Calculated properties

r2SCAN predicts that Ba₃Ga₂Si₃ in Cmcm, orthorhombic has a resistivity times mean free path along worst axis of 145 ×10⁻¹⁶ Ω m².
r2SCAN gives Ti₂Nb₄Ga₃C₃ in C2/c, monoclinic a resistivity times mean free path along worst axis of 28.1 ×10⁻¹⁶ Ω m².
r2SCAN gives Mo2AlB2 in P4/mbm a resistivity times mean free path along worst axis of 15.1 ×10⁻¹⁶ Ω m².
r2SCAN gives SrMg₉Al₂ in I4₁/amd, tetragonal a resistivity times mean free path along worst axis of 23.0 ×10⁻¹⁶ Ω m².
r2SCAN gives LaIrGeSi2 in I4mm a resistivity times mean free path along worst axis of 24.7 ×10⁻¹⁶ Ω m².
r2SCAN gives TaVGe in P-62m a resistivity times mean free path along worst axis of 52.2 ×10⁻¹⁶ Ω m² and a spin polarisation of current of -27 %.
r2SCAN predicts that Sr₅InGa₂ in I4/mcm, tetragonal has a resistivity times mean free path along worst axis of 62.0 ×10⁻¹⁶ Ω m² and a spin polarisation of current of 27 %.
r2SCAN gives Zr3Au2Al in P4/mmm a resistivity times mean free path along worst axis of 30.7 ×10⁻¹⁶ Ω m².
r2SCAN predicts that CaLaSn₄ in Cmcm, orthorhombic has a resistivity times mean free path along worst axis of 36.9 ×10⁻¹⁶ Ω m².
r2SCAN+U gives LuPu₂O₆ in Immm, orthorhombic a resistivity times mean free path along worst axis of 400 ×10⁻¹⁶ Ω m² and a spin polarisation of current of 100 %.
r2SCAN gives La₃Co₂Sn₄ in C2/m, monoclinic a resistivity times mean free path along worst axis of 50.4 ×10⁻¹⁶ Ω m².
r2SCAN gives MoIr in P4/mmm, tetragonal a resistivity times mean free path along worst axis of 8.94 ×10⁻¹⁶ Ω m².